Computed values

Formula  System  Method  Remark  Binding energy versus interstitial H 4.0 Å into amorphous SiO2, positive if bound, EF at the center of the a-HfO2 band gap [eV]
O vacancy with added H near the amorphous HfO2/amorphous SiO2 interface  0.8 Å into the amorphous SiO2 from interface 1  DFT (r2SCAN)  one site in one model; not checked against measurements  0.60